Simulation summary

When the (010) surface of ScZr7 in Immm (9.8 Å film) is calculated with HSE06 hybrid DFT, the density of states within about 0.2 eV of the Fermi level is 0.650 states/eV per atom.
We ran r2SCAN+SOC on a (11-20)-oriented surface of Pd2Cu7 in P-31m, No. 162 (6.8 Å thick film) and found that its density of states within about 0.2 eV of the Fermi level is 0.386 states/eV per atom.
When the (010) surface of Ta4CN in C2/m (4.6 Å film) is calculated with HSE06 hybrid DFT, the density of states within about 0.2 eV of the Fermi level is 0.430 states/eV per atom.
When the (001) surface of Ta3Mo8 in C2/m (11.9 Å film) is calculated with DFT (PBEsol), the density of states within about 0.2 eV of the Fermi level is 0.779 states/eV per atom.
When BaCu4P2 in R-3m, No. 166 is calculated with HSE06 hybrid DFT, the density of states within about 0.2 eV of the Fermi level is 0.141 states/eV per atom.
We ran r2SCAN+rVV10 on a (110)-oriented surface of MoNiAu2 in P4mm, No. 99 (3.9 Å thick film) and found that its density of states within about 0.2 eV of the Fermi level is 0.696 states/eV per atom.
We ran DFT-LDA on PdAg4Zn5 in P4/mmm, No. 123 and found that its density of states within about 0.2 eV of the Fermi level is 0.294 states/eV per atom.
When Ni2HfSi in Pmma, No. 51 is calculated with r2SCAN meta-GGA, the density of states within about 0.2 eV of the Fermi level is 0.494 states/eV per atom.
We ran DFT (PBEsol) on a (010)-oriented surface of La3Co2Ni4 in C2/m, No. 12 (7.9 Å thick film) and found that its density of states within about 0.2 eV of the Fermi level is 0.931 states/eV per atom.
We ran DFT (PBEsol) on Sc3Rh4Zn in R-3m and found that its density of states within about 0.2 eV of the Fermi level is 0.301 states/eV per atom, its shear modulus (Hill average) is 65.80 GPa, its Young's modulus (Hill average) is 173.8 GPa, its elastic constant C11 is 250.9 GPa, its elastic constant C12 is 120.4 GPa and its elastic constant C13 is 114.0 GPa.
When Hf4C2SbAs in P-6m2, No. 187 is calculated with r2SCAN-L, the density of states within about 0.2 eV of the Fermi level is 0.512 states/eV per atom.
When YAu2Ga2 in P4/nmm is calculated with HSE06 hybrid DFT, the density of states within about 0.2 eV of the Fermi level is 0.387 states/eV per atom.
When ScAuAgGa in F-43m, No. 216 is calculated with vdW-DF, the density of states within about 0.2 eV of the Fermi level is 0.387 states/eV per atom and the mean Fermi velocity is 6.422 10⁵ m/s.
When a (100)-oriented surface of ScRuNiSi2 in I-4m2, No. 119 (11.5 Å thick film) is calculated with HSE06 hybrid DFT, the density of states within about 0.2 eV of the Fermi level is 0.330 states/eV per atom.
When the (110) surface of MgHfNiZn in F-43m (4.4 Å film) is calculated with r2SCAN meta-GGA (remark: doubtful), the density of states within about 0.2 eV of the Fermi level is 0.732 states/eV per atom.
We ran BEEF-vdW on LaZnRhGe2 in I-4m2, No. 119 and found that its density of states within about 0.2 eV of the Fermi level is 0.537 states/eV per atom.